Simulation summary

[HSE06 on r²SCAN geometries] amorphous ternary oxide containing indium and zinc in a mole ratio of 2 to 1, Zn atom (bonded to 4 O at 1.89 to 2.47 Å), non-defective cell, melt-quench realization 3 (remark: such values missed their lab check; a learned potential made the glass): zinc-67 quadrupolar coupling C_Q = 48.3 MHz
[r2SCAN meta-GGA] amorphous Ga-Zn oxide (Ga:Zn = 1:5), Zn atom (bonded to 3 O and 1 H; to 4 O without the defect; 1.73 Å from the defect) at an O vacancy holding two H (charge +2; as one H on metal and a hydroxyl; the missing O was bonded to 1 Ga and 3 Zn; nearest metals Ga at 1.7 Å, Zn at 2.1 Å, Zn at 2.1 Å, Zn at 2.3 Å and Zn at 3.4 Å) (remark: such values missed their lab check; a learned potential made the glass): zinc-67 quadrupolar coupling C_Q = -18.0 MHz, η_Q = 0.65
[r2SCAN meta-GGA] amorphous ternary oxide containing indium and zinc in a mole ratio of 1 to 2, Zn atom (bonded to 4 O; 3.26 Å from the defect) at an O vacancy (charge 0; the missing O was bonded to 2 In and 2 Zn; nearest metals Zn at 2.1 Å, Zn at 2.2 Å, In at 2.3 Å, In at 2.6 Å and Zn at 3.3 Å) (remark: such values missed their lab check; a learned potential made the glass): zinc-67 quadrupolar coupling C_Q = 28.7 MHz, η_Q = 0.64
[HSE06 on r²SCAN geometries] amorphous In-Ga-Zn oxide (In:Ga:Zn = 2:1:3), Zn atom (bonded to 4 O at 1.92 to 2.02 Å), defect-free, quenched sample 3 (remark: such values missed their lab check; a learned potential made the glass): zinc-67 quadrupolar coupling C_Q = 17.9 MHz
[r2SCAN meta-GGA] amorphous mixed oxide of indium, gallium and zinc in the atomic proportions 1:3:6, Zn atom (bonded to 4 O and 1 H; to 4 O without the defect; 2.02 Å from the defect) at an O vacancy holding one H (charge -1; as H on metal; the missing O was bonded to 1 Ga and 3 Zn; nearest metals Ga at 1.8 Å, Zn at 2.0 Å, Zn at 2.0 Å, Zn at 2.6 Å and In at 3.3 Å) (remark: such values missed their lab check; a learned potential made the glass; it may ionize in a larger cell; metals trap two of the electrons, and in HSE06 such forms are almost never as stable as charge +1): zinc-67 quadrupolar coupling C_Q = 37.7 MHz, η_Q = 0.40
[r2SCAN meta-GGA] amorphous ternary oxide containing gallium and zinc in a mole ratio of 1 to 1, Zn atom (bonded to 4 O and 1 H; to 4 O without the defect; 2.19 Å from the defect) at interstitial H (charge -1; as H on metal; nearest metals Ga at 1.6 Å, Zn at 2.2 Å, Ga at 2.5 Å, Zn at 2.9 Å and Zn at 3.0 Å) (remark: such values missed their lab check; a learned potential made the glass; usually not the lowest form at this charge): zinc-67 quadrupolar coupling C_Q = -18.7 MHz, η_Q = 0.14
[r2SCAN meta-GGA] amorphous ternary oxide containing gallium and zinc in a mole ratio of 2 to 1, Zn atom (bonded to 4 O; 3.30 Å from the defect) at interstitial H (charge +1; as a hydroxyl; nearest metals Ga at 2.3 Å, Ga at 2.6 Å, Ga at 2.7 Å, Ga at 3.1 Å and Ga at 3.3 Å) (remark: such values missed their lab check; a learned potential made the glass; includes a lasting rearrangement of the glass): zinc-67 quadrupolar coupling C_Q = -19.7 MHz, η_Q = 0.53
[r2SCAN meta-GGA] amorphous ternary oxide containing indium and zinc in a mole ratio of 1 to 5, Zn atom (bonded to 5 O at 2.00 to 2.17 Å), non-defective cell, melt-quench realization 3 (remark: such values missed their lab check; a learned potential made the glass): zinc-67 quadrupolar coupling C_Q = 18.6 MHz, η_Q = 0.67
[HSE06 on r²SCAN geometries] amorphous ternary oxide containing gallium and zinc in a mole ratio of 1 to 2, Zn atom (bonded to 4 O; 3.20 Å from the defect) at interstitial H (charge +1; as a hydroxyl; nearest metals Ga at 2.4 Å, Zn at 2.5 Å, Zn at 2.5 Å, Zn at 2.7 Å and Zn at 2.7 Å) (remark: such values missed their lab check; a learned potential made the glass; includes a lasting rearrangement of the glass; the sign means little, as η is near 1): zinc-67 quadrupolar coupling C_Q = -5.1 MHz
[HSE06 on r²SCAN geometries] amorphous ternary oxide containing indium and zinc in a mole ratio of 1 to 3, Zn atom (bonded to 4 O; 3.88 Å from the defect) at an O vacancy with one H 3.0 Å away (charge -1; as H on metal; the missing O was bonded to 1 In and 3 Zn; the metals nearest to the vacant site are Zn at 1.4 Å, Zn at 1.5 Å, In at 2.1 Å, Zn at 2.5 Å and Zn at 3.2 Å) (remark: such values missed their lab check; a learned potential made the glass; it may ionize in a larger cell; metals trap two of the electrons, and in HSE06 such forms are almost never as stable as charge +1): zinc-67 quadrupolar coupling C_Q = 21.4 MHz
[HSE06 on r²SCAN geometries] amorphous In-Zn oxide (In:Zn = 5:1), Zn atom (neighbours O at 2.02, 2.03, 2.05, 2.08 and 2.12 Å; nearest metal Zn at 2.92 Å; 3.69 Å from the defect) at interstitial H (charge +1; as a hydroxyl; nearest metals In at 2.7 Å, Zn at 2.7 Å, In at 2.8 Å, In at 2.9 Å and In at 3.2 Å) (remark: such values missed their lab check; a learned potential made the glass; includes a lasting rearrangement of the glass): zinc-67 quadrupolar coupling C_Q = 19.7 MHz, η_Q = 0.30
[HSE06 on r²SCAN geometries] amorphous mixed oxide of indium, gallium and zinc in the atomic proportions 3:2:1, Zn atom (bonded to 4 O at 1.95 to 1.97 Å), non-defective cell, melt-quench realization 3 (remark: such values missed their lab check; a learned potential made the glass; the sign means little, as η is near 1): zinc-67 quadrupolar coupling C_Q = -9.9 MHz
[HSE06 on r²SCAN geometries] amorphous ternary oxide containing gallium and zinc in a mole ratio of 5 to 1, Zn atom (bonded to 4 O; 3.32 Å from the defect) at an O vacancy holding two H (charge +2; as one H on metal and a hydroxyl; the missing O was bonded to 3 Ga; nearest metals Ga at 1.8 Å, Ga at 2.0 Å, Ga at 2.2 Å, Ga at 3.1 Å and Zn at 3.6 Å) (remark: such values missed their lab check; a learned potential made the glass): zinc-67 quadrupolar coupling C_Q = -17.7 MHz
[HSE06 on r²SCAN geometries] amorphous mixed oxide of indium, gallium and zinc in the atomic proportions 5:1:6, Zn atom (bonded to 4 O; 2.30 Å from the defect) at an O vacancy with one H 3.3 Å away (charge -1; as H on metal; the missing O was bonded to 2 In and 2 Zn; the metals nearest to the vacant site are In at 1.6 Å, Zn at 1.8 Å, Zn at 2.0 Å, Zn at 2.3 Å and Zn at 3.6 Å) (remark: such values missed their lab check; a learned potential made the glass; it may ionize in a larger cell; metals trap two of the electrons, and in HSE06 such forms are almost never as stable as charge +1; the sign means little, as η is near 1): zinc-67 quadrupolar coupling C_Q = -27.0 MHz
[r2SCAN meta-GGA] InGaZnO4 (amorphous, low density, 5.24 g/cm³), Zn atom (bonded to 4 O; 3.02 Å from the defect) at an O vacancy with one H 2.1 Å away (charge -1; as H on metal; the missing O was bonded to 2 Ga and 1 Zn; the metals nearest to the vacant site are Ga at 1.4 Å, Ga at 1.4 Å, Zn at 1.9 Å, Ga at 3.8 Å and In at 3.8 Å) (remark: such values missed their lab check; a learned potential made the glass; metals trap two of the electrons, and in HSE06 such forms are almost never as stable as charge +1; the sign means little, as η is near 1): zinc-67 quadrupolar coupling C_Q = 24.0 MHz, η_Q = 0.91